Simulation summary

vdW-DF2 run on 1,2,4-triazole adsorbed on TiN(111), with a full layer of O in the places of the next N, molecular adsorption, coverage 1.08 nm⁻² (remark: not checked against measurements; an idealized termination; a bond of the surface opens) finished: adsorption energy E_ads (negative = exothermic) = -1.30 eV